First-principles data

Compound	Space group	Case	Functional	Result
NbMoSe4 (niobium molybdenum selenide)	#187	point defect Bi_{Se} (next to 3 Mo), 25% Bi doping	r2SCAN+D3(BJ)	density of states within about 0.4 eV of the Fermi level 0.678 states/eV per atom
Cu-Zr-Pd compound Cu4ZrPd3	#229	-	PBEsol	formation energy -0.16 eV/atom